DFT results

RPBE//rev-vdW-DF2 run on NiSi(010) surface step CH3CH2CH2CH2(ad) → CH3CH2CH2CH(ad) + H(ad) (Ni/Si-terminated, cell edges b < a < c) finished: activation energy (Ea) relative to the adsorbed reactant state = 1.53 eV